Simulation summary

| Formula | Space group | Case | Theory | Remark | Surface energy σ [J m⁻²] |
|---|---|---|---|---|---|
| B1 Ba2 Ge2 Ir2 | C2/m | (010) surface plane, thickness t = 8.6 Å | HSE06 | doubtful: it includes the strain energy of another functional's geometry | 1.13 |
| P1 Sr2 | R-3m | (11-20) surface plane, thickness t = 6.7 Å | r2SCAN | - | 0.64 |
| Ir1 Li4 O4 | I4/m | (101) surface plane, thickness t = 9.8 Å | r²SCAN+D3(BJ)-ATM | not the ground state | 0.72 |
| Ag1 I1 Te1 | C2/m | (010) surface plane, thickness t = 8.4 Å | PBEsol | - | 0.37 |
| Ag3 Au1 S2 | Ibam | (010) surface plane, thickness t = 19.0 Å | HSE06 | - | 0.15 |
| Hf2 Mo3 Si4 | P2_1/c | (010) surface plane, thickness t = 6.7 Å | HSE06 | doubtful: it includes the strain energy of another functional's geometry | 2.41 |
| CuClI | P-1 | (100) surface, 12.0 Å film | PET-MAD-S 1.6 (machine-learned potential) | - | 0.27 |
| Fe4 Ge2 Yb1 | P4_2/mnm | (001) surface plane, thickness t = 9.4 Å | BEEF-vdW | doubtful: it includes the strain energy of another functional's geometry | 1.62 |
| NaCrSe2 | R3m | (11-20) surface, 3.7 Å film | r2SCAN | - | 0.53 |
| C4 Hf1 Mo1 Zr2 | R3m | (11-20) surface plane, thickness t = 4.8 Å | MACE-MPA-0 (machine-learned potential) | - | 2.95 |
| SrAu2Ga | P63/mmc | (11-20) surface, 11.3 Å film | MS-PBEl | doubtful: it includes the strain energy of another functional's geometry | 0.76 |
| CsRbZn2P2 | P-3m1 | (11-20) surface, 10.2 Å film | HISS | doubtful: it includes the strain energy of another functional's geometry | 0.40 |